According to HSEsol, RbCaAgTe2 (No. 119) has a calculated direct band gap of 2.28 eV, a density of 4.68 g/cm3 and a formation energy with respect to competing phases of 84 meV per atom.
At the r2SCAN meta-GGA level, NaBa2Ta3O10 (No. 119) shows a heat of formation of -3.14 eV/atom.